First-principles data

* γ-copper molybdate: r2SCAN+U modulus of rigidity (G) 40 GPa, tensile modulus 104 GPa
* (211)-oriented Ba₃MgO₄ surface (Amm2, orthorhombic): r2SCAN (remark: perhaps lowered by a distortion) surface energy σ 0.4 J/m²
* (101)-oriented BaCdS₂ surface (Pnma, orthorhombic): r2SCAN+rVV10 IP 4.9 eV
* MnPt₈ (I4/mmm, tetragonal): r2SCAN maximum local magnetic moment 4.06 μ_B, saturation magnetic polarisation Js 0.48 T, magnitude of the spin polarisation of the Fermi-level density of states 12 %, energy of the lowest non-ferromagnetic order relative to the ferromagnetic state 14 meV per magnetic atom
* Ni4(PO4)3 (I-42d): r2SCAN+U (remark: the magnetic order is undecided) net magnetic moment μ 0.4 μB per atom
* La₂Si₃O₉ (P6₃/m, hexagonal): DD-RSH-CAM with spin-orbit coupling computed energy by which the lowest direct gap exceeds the band gap with the DD-RSH-CAM functional 0.24 eV
* švenekite (calcium dihydrogen arsenate), (010)-oriented surface: r2SCAN+rVV10 surface energy σ 0.5 J/m²
* perovskite MnVO3 (Pnma): r2SCAN+U B0 198 GPa